First-principles data

PBEsol on HSE06 geometries run on zinc-blende gallium(III) arsenide, vacancy on the gallium sublattice complexed with an oxygen atom occupying an arsenic lattice site, charge -1, spin 1/2, about Cs symmetry, nucleus: As with 3 Ga at 2.43 to 2.47 Å, with the most spin, mean of 2 alike finished: CQ(⁷⁵As) = 34.4 MHz, net unpaired spin inside the atomic Voronoi polyhedron = 0.189 electrons
r2SCAN on HSE06 geometries run on α-quartz silicon dioxide, boron atom occupying a silicon lattice site complexed with an arsenic atom occupying a silicon lattice site, charge -1, spin 1/2, about C1 symmetry, nucleus: As with 4 O at 1.75 to 1.89 Å, part of the defect and with the most spin (remark: this charge is never the stable one) finished: CQ(⁷⁵As) = 76.6 MHz, net unpaired spin inside the atomic Voronoi polyhedron = 0.359 electrons